Simulation summary

tetragonal Al2SiTe [No. 122], (1 1 0) facet | r2SCAN+rVV10 | ionization potential 5.1 eV
Sc2TiO5 [Cmc21], Ca on Sc's site | the study of a defect (r2SCAN, against HSE06's band edges, with one trapped carrier's self-interaction removed) | defect's formation energy in mid-gap, under the growth that favours it 1.25 eV
rhombohedral Y2Mn5Co12 [No. 166], (12-32) facet | r²SCAN | surface energy 1.9 J/m²
Ti3TaIn2C2 [P3m1] | r2SCAN+rVV10 | formation energy -0.8 eV per atom